formula	space group	functional	average volume per atom [A^3/atom]
CaRe6Si4	P-6m2	r2SCAN	14.8
Hf3GeO8	I-42m	r2SCAN	10.8
Ti3InN	Cmcm	r2SCAN	15.0
Pa2Fe3Co	Pmna	r2SCAN	15.3
Cd2TaNbO6	Ima2	r2SCAN	15.0
KVMoO6	Cc	r2SCAN	14.8
Cs4Dy3BiSe2S6	R-3m	r2SCAN	30.4
ordered LiMgIn0.5Ga1.5AlTe4	P21	r2SCAN+rVV10	30.6